Computed values

r2SCAN+rVV10//rev-vdW-DF2 gives the reaction 2 Ni(acac)2(g) + SiCl4(g) + 4 H2(g) → Ni2Si(s) + 4 CH3C(O)CHCCH2(g) + 4 HCl(g) + 4 H2O(g) (acac: acetylacetonate) (remark: this method missed its lab check, putting depositions too far uphill) an E_elec(products) − E_elec(reactants) of 9.17 eV, a Gibbs reaction energy at 200 °C, all gases at 1 bar each of 4.18 eV, a Gibbs reaction energy at 300 °C, all gases at 1 bar each of 3.17 eV and a Gibbs reaction energy at 400 °C, all gases at 1 bar each of 2.18 eV.

r2SCAN+rVV10//rev-vdW-DF2 gives the reaction MoO2F2(g) + H2O(g) → Mo(s) + 3/2 O2(g) + 2 HF(g) (remark: this method missed its lab check, putting depositions too far uphill) an E_elec(products) − E_elec(reactants) of 7.69 eV, a Gibbs reaction energy at 200 °C, all gases at 1 bar each of 6.71 eV, a Gibbs reaction energy at 300 °C, all gases at 1 bar each of 6.52 eV and a Gibbs reaction energy at 400 °C, all gases at 1 bar each of 6.34 eV.

RPBE//rev-vdW-DF2 predicts that the reaction Co(CO)3(NO)(g) + 9/2 SiH2I2(g) → CoSi2(s) + 5/2 SiI2(g) + 3 CO(g) + NH3(g) + H2O(g) + 4 HI(g) (remark: this method missed its lab check, putting depositions too far uphill) has an E_elec(products) − E_elec(reactants) of 3.62 eV, a Gibbs reaction energy at 200 °C, all gases at 1 bar each of -0.26 eV, a Gibbs reaction energy at 300 °C, all gases at 1 bar each of -1.05 eV and a Gibbs reaction energy at 400 °C, all gases at 1 bar each of -1.85 eV.

optB88-vdW//rev-vdW-DF2 predicts that the net ALD reaction Pt(CH2CHCH2)2(g) + 1/2 Si2H6(g) → PtSi(s) + 1/2 H2(g) + 2 CH3CHCH2(g) (remark: this method missed its lab check, putting depositions too far uphill) has an E_elec(products) − E_elec(reactants) of -3.39 eV, a Gibbs reaction energy at 200 °C, all gases at 1 bar each of -4.02 eV, a Gibbs reaction energy at 300 °C, all gases at 1 bar each of -4.18 eV and a Gibbs reaction energy at 400 °C, all gases at 1 bar each of -4.33 eV.

RPBE//rev-vdW-DF2 gives the reaction Ru(acac)3(g) + 15/2 H2(g) → Ru(s) + 6 CO(g) + 9 CH4(g) (acac: acetylacetonate) (remark: this method missed its lab check, putting depositions too far uphill) an E_elec(products) − E_elec(reactants) of -3.66 eV, a Gibbs reaction energy at 200 °C, all gases at 1 bar each of -8.69 eV, a Gibbs reaction energy at 300 °C, all gases at 1 bar each of -9.81 eV and a Gibbs reaction energy at 400 °C, all gases at 1 bar each of -10.88 eV.

rev-vdW-DF2 predicts that the reaction AlH3(N(CH3)3)(g) + 1/2 [RhCl3]2(g) → Rh(s) + AlCl3(g) + N(CH3)3(g) + 3/2 H2(g) (remark: this method missed its lab check, putting depositions too far uphill) has an E_elec(products) − E_elec(reactants) of -4.68 eV, a Gibbs reaction energy at 200 °C, all gases at 1 bar each of -5.87 eV, a Gibbs reaction energy at 300 °C, all gases at 1 bar each of -6.10 eV and a Gibbs reaction energy at 400 °C, all gases at 1 bar each of -6.33 eV.

r2SCAN+rVV10//rev-vdW-DF2 predicts that the reaction 4 RuAl(s) + Ru(acac)2(CO)2(g) → 2 Al2O3(s) + 5 Ru(s) + 17/2 C(s) + 7/2 CH4(g) (acac: acetylacetonate) (remark: this method missed its lab check, putting depositions too far uphill) has an E_elec(products) − E_elec(reactants) of -19.54 eV, a Gibbs reaction energy at 200 °C, all gases at 1 bar each of -20.08 eV, a Gibbs reaction energy at 300 °C, all gases at 1 bar each of -20.14 eV and a Gibbs reaction energy at 400 °C, all gases at 1 bar each of -20.18 eV.

optB88-vdW//rev-vdW-DF2 gives the reaction Ti(CH3)Cl3(g) + 7/4 Si2H6(g) → TiSi2(s) + 3/2 SiCl2(g) + 19/4 H2(g) + CH4(g) (remark: this method missed its lab check, putting depositions too far uphill) an E_elec(products) − E_elec(reactants) of 0.88 eV, a Gibbs reaction energy at 200 °C, all gases at 1 bar each of -1.55 eV, a Gibbs reaction energy at 300 °C, all gases at 1 bar each of -2.01 eV and a Gibbs reaction energy at 400 °C, all gases at 1 bar each of -2.48 eV.

r2SCAN+rVV10//rev-vdW-DF2 predicts that the conversion of 2 Ru(CO)5 and 9 SiH2Cl2 gas molecules into one formula unit of solid Ru2Si3 plus 6 SiHCl3, 10 CO and 6 H2 in the gas phase (remark: this method missed its lab check, putting depositions too far uphill) has an E_elec(products) − E_elec(reactants) of 3.33 eV, a Gibbs reaction energy at 200 °C, all gases at 1 bar each of -3.72 eV, a Gibbs reaction energy at 300 °C, all gases at 1 bar each of -5.04 eV and a Gibbs reaction energy at 400 °C, all gases at 1 bar each of -6.35 eV.

RPBE//rev-vdW-DF2 predicts that the net deposition reaction W(CO)6 (g) + 2 SiH4 (g) -> WSi2 (s) + 6 CO (g) + 4 H2 (g) (remark: this method missed its lab check, putting depositions too far uphill) has an E_elec(products) − E_elec(reactants) of 3.49 eV, a Gibbs reaction energy at 200 °C, all gases at 1 bar each of -1.28 eV, a Gibbs reaction energy at 300 °C, all gases at 1 bar each of -2.17 eV and a Gibbs reaction energy at 400 °C, all gases at 1 bar each of -3.07 eV.

r2SCAN+rVV10//rev-vdW-DF2 gives the reaction RhH(PF3)4(g) + 1/2 Si2H6(g) → RhSi(s) + 4 PF3(g) + 2 H2(g) (remark: this method missed its lab check, putting depositions too far uphill) an E_elec(products) − E_elec(reactants) of 0.84 eV, a Gibbs reaction energy at 200 °C, all gases at 1 bar each of -2.46 eV, a Gibbs reaction energy at 300 °C, all gases at 1 bar each of -3.08 eV and a Gibbs reaction energy at 400 °C, all gases at 1 bar each of -3.69 eV.

optB88-vdW//rev-vdW-DF2 gives the reaction MoH2Cp2(g) + 2 SiH3CH3(g) → MoSi2(s) + 6 C2H2(g) + 6 H2(g) (remark: this method missed its lab check, putting depositions too far uphill) an E_elec(products) − E_elec(reactants) of 12.94 eV, a Gibbs reaction energy at 200 °C, all gases at 1 bar each of 5.91 eV, a Gibbs reaction energy at 300 °C, all gases at 1 bar each of 4.66 eV and a Gibbs reaction energy at 400 °C, all gases at 1 bar each of 3.38 eV.

RPBE//rev-vdW-DF2 gives the reaction Ru(acac)2(CO)2(g) + 1/2 Si2H6(g) → RuSi(s) + 2 CH3CHO(g) + 2 C2H4(g) + 4 CO(g) + 1/2 H2(g) (acac: acetylacetonate) (remark: this method missed its lab check, putting depositions too far uphill) an E_elec(products) − E_elec(reactants) of 3.40 eV, a Gibbs reaction energy at 200 °C, all gases at 1 bar each of -2.28 eV, a Gibbs reaction energy at 300 °C, all gases at 1 bar each of -3.36 eV and a Gibbs reaction energy at 400 °C, all gases at 1 bar each of -4.43 eV.

rev-vdW-DF2 gives the reaction 2 Co(iPr-dad)2(g) + 9 Al(N(CH3)2)3(g) → Co2Al9(s) + 14 CH3CHCH2(g) + 35 HCN(g) + 71/2 H2(g) + 9 CH4(g) (iPr-dad: 1,4-diisopropyl-1,4-diazabutadiene) (remark: this method missed its lab check, putting depositions too far uphill) an E_elec(products) − E_elec(reactants) of 71.53 eV, a Gibbs reaction energy at 200 °C, all gases at 1 bar each of 1.66 eV, a Gibbs reaction energy at 300 °C, all gases at 1 bar each of -10.46 eV and a Gibbs reaction energy at 400 °C, all gases at 1 bar each of -22.60 eV.

optB88-vdW//rev-vdW-DF2 gives the reaction 1/2 [IrCl3]2(g) + 1/2 SiH4(g) → Ir(s) + 1/2 SiHCl3(g) + 3/2 HCl(g) (remark: this method missed its lab check, putting depositions too far uphill) an E_elec(products) − E_elec(reactants) of -2.93 eV, a Gibbs reaction energy at 200 °C, all gases at 1 bar each of -3.55 eV, a Gibbs reaction energy at 300 °C, all gases at 1 bar each of -3.68 eV and a Gibbs reaction energy at 400 °C, all gases at 1 bar each of -3.80 eV.

RPBE//rev-vdW-DF2 predicts that the reaction 7/4 CoSi2(s) + SiH3N(CH3)2(g) → 1/4 Si3N4(s) + 7/4 CoSi(s) + 2 SiC(s) + 9/2 H2(g) (remark: not checked against measurements) has an E_elec(products) − E_elec(reactants) of -0.74 eV, a Gibbs reaction energy at 200 °C, all gases at 1 bar each of -2.96 eV, a Gibbs reaction energy at 300 °C, all gases at 1 bar each of -3.28 eV and a Gibbs reaction energy at 400 °C, all gases at 1 bar each of -3.61 eV.

optB88-vdW//rev-vdW-DF2 gives the reaction Cu(hfac)(vtms)(g) + 3 Al(CH3CH(CH2)CH3)3(g) → CuAl2(s) + Al(CH3CH(CH2)CH3)2(hfac)(g) + vtms(g) + 7/2 CH3CH(CH3)CH3(g) + 7/2 CH3C(CH2)CH3(g) (hfac: hexafluoroacetylacetonate, vtms: vinyltrimethylsilane, SiC5H12) (remark: this method missed its lab check, putting depositions too far uphill) an E_elec(products) − E_elec(reactants) of -2.13 eV, a Gibbs reaction energy at 200 °C, all gases at 1 bar each of -5.88 eV, a Gibbs reaction energy at 300 °C, all gases at 1 bar each of -6.62 eV and a Gibbs reaction energy at 400 °C, all gases at 1 bar each of -7.35 eV.

rev-vdW-DF2 predicts that the reaction Ni(CH2CHCH2)Cp(g) + 15/4 Al(CH3)3(g) → NiAl(s) + 11/4 Al(CH3)2Cp(g) + 27/4 H2(g) (remark: this method missed its lab check, putting depositions too far uphill) has an E_elec(products) − E_elec(reactants) of 0.72 eV, a Gibbs reaction energy at 200 °C, all gases at 1 bar each of -2.14 eV, a Gibbs reaction energy at 300 °C, all gases at 1 bar each of -2.53 eV and a Gibbs reaction energy at 400 °C, all gases at 1 bar each of -2.94 eV.

rev-vdW-DF2 predicts that the reaction 3 Ir(CH2CHCH2)3(g) + 10 SiH3Cl(g) → Ir3Si5(s) + 9 CH3CHCH2(g) + 5 SiCl2(g) + 21/2 H2(g) (remark: this method missed its lab check, putting depositions too far uphill) has an E_elec(products) − E_elec(reactants) of -6.03 eV, a Gibbs reaction energy at 200 °C, all gases at 1 bar each of -14.09 eV, a Gibbs reaction energy at 300 °C, all gases at 1 bar each of -15.75 eV and a Gibbs reaction energy at 400 °C, all gases at 1 bar each of -17.40 eV.

r2SCAN+rVV10//rev-vdW-DF2 gives the reaction Ni(dmap)2(g) + 2 SiH4(g) → NiSi2(s) + 2 CH3CHCHN(CH3)CH3(g) + 3 H2(g) + 2 H2O(g) (dmap: 1-dimethylamino-2-propoxide) (remark: this method missed its lab check, putting depositions too far uphill) an E_elec(products) − E_elec(reactants) of -0.97 eV, a Gibbs reaction energy at 200 °C, all gases at 1 bar each of -4.14 eV, a Gibbs reaction energy at 300 °C, all gases at 1 bar each of -4.77 eV and a Gibbs reaction energy at 400 °C, all gases at 1 bar each of -5.41 eV.

r2SCAN+rVV10//rev-vdW-DF2 gives the reaction RuH2(PF3)4(g) + 3/2 [Al(CH3)2Cl]2(g) + 1/2 H2(g) → RuAl(s) + 2 Al(CH3)3(g) + 4 PF3(g) + 3 HCl(g) (remark: this method missed its lab check, putting depositions too far uphill) an E_elec(products) − E_elec(reactants) of 7.63 eV, a Gibbs reaction energy at 200 °C, all gases at 1 bar each of 2.77 eV, a Gibbs reaction energy at 300 °C, all gases at 1 bar each of 1.85 eV and a Gibbs reaction energy at 400 °C, all gases at 1 bar each of 0.94 eV.

optB88-vdW//rev-vdW-DF2 predicts that the reaction 49/6 NiAl(s) + Ni(tmeda)Cl2(g) → 11/6 Ni5Al3(s) + 2 AlN(s) + 2 C(s) + 1/3 [AlCl3]2(g) + 4 CH4(g) (tmeda: tetramethylethylenediamine) (remark: this method missed its lab check, putting depositions too far uphill) has an E_elec(products) − E_elec(reactants) of -8.33 eV, a Gibbs reaction energy at 200 °C, all gases at 1 bar each of -10.82 eV, a Gibbs reaction energy at 300 °C, all gases at 1 bar each of -11.25 eV and a Gibbs reaction energy at 400 °C, all gases at 1 bar each of -11.67 eV.

optB88-vdW//rev-vdW-DF2 gives the reaction 2 NiAl(s) + AlH(CH3)2(g) → Ni2Al3(s) + 1/4 C(s) + 7/4 CH4(g) (remark: this method missed its lab check, putting depositions too far uphill) an E_elec(products) − E_elec(reactants) of -1.98 eV, a Gibbs reaction energy at 200 °C, all gases at 1 bar each of -1.91 eV, a Gibbs reaction energy at 300 °C, all gases at 1 bar each of -1.92 eV and a Gibbs reaction energy at 400 °C, all gases at 1 bar each of -1.93 eV.

optB88-vdW//rev-vdW-DF2 gives the reaction Ti(N(CH3)2)3Cp(g) + 8 Al(CH3)2Cl(g) + 9/2 H2(g) → Al3Ti(s) + AlCp(g) + 4 Al(CH3)Cl2(g) + 3 CH3NCH2(g) + 12 CH4(g) (remark: this method missed its lab check, putting depositions too far uphill) an E_elec(products) − E_elec(reactants) of -1.47 eV, a Gibbs reaction energy at 200 °C, all gases at 1 bar each of -4.07 eV, a Gibbs reaction energy at 300 °C, all gases at 1 bar each of -4.69 eV and a Gibbs reaction energy at 400 °C, all gases at 1 bar each of -5.28 eV.